At the r2SCAN level, monoclinic NaNb3O6F3 (C2, monoclinic) shows a magnetization M of 0.00 μ_B/atom. According to r2SCAN+rVV10, orthorhombic InSbS3 (Pnma, orthorhombic) has a magnetization M of 0.00 μ_B/atom. At the r2SCAN level, Mn2CoNi4Cu (I4/mmm) shows a magnetization M of 1.44 μ_B/atom. At the r2SCAN+rVV10 level, orthorhombic Cs2TiTe3 (Cmcm, orthorhombic) shows a magnetization M of 0.00 μ_B/atom. At the r2SCAN level, monoclinic aluminium orthoborate (C2/c, monoclinic) shows a magnetization M of 0.00 μ_B/atom. According to r2SCAN, hexagonal CoWN2 (P6_3/mmc, hexagonal) has a magnetization M of 0.00 μ_B/atom. According to vdW-DF3-opt2, rhombohedral La2AsBr2 (R-3m, rhombohedral) has a magnetization M of 0.00 μ_B/atom. At the r2SCAN+rVV10 level, rock-salt lithium hydride shows a magnetization M of 0.00 μ_B/atom. According to r2SCAN+rVV10, triclinic Sn4Si2Se3S5 (P1, triclinic) has a magnetization M of 0.00 μ_B/atom. At the r2SCAN level, TaWMo2 (Fm-3m) shows a magnetization M of 0.00 μ_B/atom. At the HSE06+D3 level, trigonal Cu4Ge2HI4Br (P-3m1, trigonal) shows a magnetization M of 0.00 μ_B/atom. At the r2SCAN level, tetragonal Y5Ir3 (P4/ncc, tetragonal) shows a magnetization M of 0.00 μ_B/atom. According to r2SCAN+rVV10, monoclinic WSb2 (C2/m, monoclinic) has a magnetization M of 0.00 μ_B/atom. At the r2SCAN level, ZnTaO3 (P-1) shows a magnetization M of 0.00 μ_B/atom. At the r2SCAN level, orthorhombic TiPd5Hg2 (Immm, orthorhombic) (remark: the magnetic order is undecided) shows a magnetization M of 0.05 μ_B/atom. At the r2SCAN level, orthorhombic Rh2Ir (Immm, orthorhombic) shows a magnetization M of 0.00 μ_B/atom. According to r2SCAN+rVV10, monoclinic BaLa2WO7 (P2_1/c, monoclinic) has a magnetization M of 0.00 μ_B/atom. According to HSE06, tetragonal zinc gallium telluride (I-42m, tetragonal) has a magnetization M of 0.00 μ_B/atom. At the r2SCAN+rVV10 level, tetragonal Sr3NiO4 (I4/mmm, tetragonal) shows a magnetization M of 0.00 μ_B/atom. According to r2SCAN, trigonal Mo2F (P-3m1, trigonal) has a magnetization M of 0.00 μ_B/atom. According to r2SCAN+rVV10, monoclinic IrSiS (P2_1/c, monoclinic) has a magnetization M of 0.00 μ_B/atom. According to r2SCAN, hexagonal ScPt2In2 (P6_3/mmc, hexagonal) has a magnetization M of 0.00 μ_B/atom. At the r2SCAN+rVV10 level, tetragonal Ag2CdGeTe4 (I-4, tetragonal) shows a magnetization M of 0.00 μ_B/atom. According to r2SCAN+rVV10, hexagonal GaTe (P63/mmc) has a magnetization M of 0.00 μ_B/atom. At the HSE06 level, monoclinic hafnium tungstate (C2/c, monoclinic) shows a magnetization M of 0.00 μ_B/atom. According to HSE06, rhombohedral Th3PoO8 (R-3m, rhombohedral) has a magnetization M of 0.00 μ_B/atom. According to r2SCAN, rhombohedral ScNbN2 (R-3m, rhombohedral) has a magnetization M of 0.00 μ_B/atom. According to r2SCAN, orthorhombic Zn2Ga3N4 (Pbam, orthorhombic) has a magnetization M of 0.00 μ_B/atom. At the r2SCAN level, GaCrO3 (R3c) shows a magnetization M of 0.60 μ_B/atom. According to r2SCAN, tetragonal Ta9Ir8AuGa2Si7 (I-4m2, tetragonal) has a magnetization M of 0.00 μ_B/atom. According to r2SCAN, K2SbAsS4 (Pc) has a magnetization M of 0.00 μ_B/atom. At the r2SCAN+U level, monoclinic TaW5O18(NO2) (Cm, monoclinic) shows a magnetization M of 0.00 μ_B/atom.